Calculated properties

[r2SCAN+rVV10] Ba3P2O (No. 55): ΔEf = -1.8 eV/atom
[r2SCAN+rVV10] YLa3Te6 (No. 58): ΔEf = -1.8 eV/atom
[r2SCAN] SnGaCu6 (No. 187): ΔEf = 0.0 eV/atom
[r2SCAN+rVV10] K4MnU3S12 (Im-3m): ΔEf = -1.4 eV/atom
[r2SCAN] ZnIrLa3 (No. 69): ΔEf = -0.5 eV/atom
[r2SCAN] Sr3Os2O10 (C2/m): ΔEf = -2.0 eV/atom
[r2SCAN] Ta2Te4O13 (No. 2): ΔEf = -1.8 eV/atom
[r2SCAN] ZnRh4HfSc2 (No. 166): ΔEf = -1.0 eV/atom
[r2SCAN] TiY2Si2 (No. 127): ΔEf = -0.8 eV/atom
[r2SCAN] RhRuMnTa (No. 216): ΔEf = -0.5 eV/atom
[r2SCAN+rVV10] Ba2Sb3 (No. 71): ΔEf = -1.0 eV/atom
[r2SCAN+rVV10] NaAg5Br6 (C2/m): ΔEf = -0.7 eV/atom